First-principles data

r²SCAN+rVV10 predicts that Co on the Mn site (Co_Mn) in Mn2Al (I4/mmm) (sublattice concentration 1/18) has an energy of substitution of 0.15 eV.